Crystal & Space group & System & Functional & Remark & Computed band gap [eV] \\
\hline
Ba$_6$Pt$_5$O$_{15}$ & R32 & lattice parameters set to Ba$_6$Ni$_5$O$_{15}$ values & hybrid DFT (HSE06) & doubtful: a missing or small moment may come from starting with too little spin, or none & 0.00 \\
VTe$_5$ & Cmcm & - & hybrid DFT (HSE06) & - & 0.00 \\
Pb$_2$CdTe$_3$ & I4/mmm & - & MS-PBEl & - & 0.00 \\
Ba$_4$SbBr$_5$ & C2/m & - & hybrid DFT (HSE06) & - & 2.35 \\
Cu3AgNb4O12 & P1 & - & rMS-RPBEl & - & 0.71 \\
ordered SnS$_{0.2}$Te$_{0.8}$ & Imm2 & external pressure of 2 GPa & HSE12s & - & 0.00 \\
Ag$_5$Li$_3$ & P4/mmm & biaxial ε$_∥$ = -0.5%, (110) plane & optB88-vdW & - & 0.00 \\
Fe$_7$Ni$_2$ & P$\bar{3}$m1 & biaxial ε$_∥$ = +2.4%, (0001) plane & DFT (PBEsol) & - & 0.00 \\
Au$_3$SbO$_4$ & P$\bar{4}$3n & - & DFT (PBEsol) & - & 0.00 \\
ordered Ba$_{0.5}$Sr$_{0.5}$LiSF & P4mm & - & DFT-LDA & - & 3.40 \\
C32H30O8S2 & P-1 & at 0.5 GPa & rVV10 & - & 0.70 \\
Ag$_2$SnSbSe$_4$ & P2/m & lattice parameters set to Ag$_2$SnSbTe$_4$ values & rMS-RPBEl & - & 0.00 \\
Y2Ni4AlGe3 & P-4m2 & - & hybrid DFT (HSE06) & - & 0.00 \\
C$_6$H$_2$B$_2$Cl$_2$Se$_4$ & P$\bar{1}$ & - & DD-r2SCANH & - & 5.06 \\
CsSrSb & P63/mmc & - & DFT (PBEsol) & - & 0.40 \\
Rb$_3$TaSeTe$_3$ & R3m & - & hybrid DFT (HSE06) & - & 2.23 \\